Simulation summary

Q: What does BEEF-vdW give for Zr3Ir2AuAl3 (space group P-62m)?
A: The density of states within about 0.2 eV of the Fermi energy is 0.322 states/eV per atom.

Q: What does optB88-vdW give for the (10-10) surface of ScHfP2 (space group R-3m) (5.3 Å film)?
A: The density of states within about 0.2 eV of the Fermi energy is 0.758 states/eV per atom.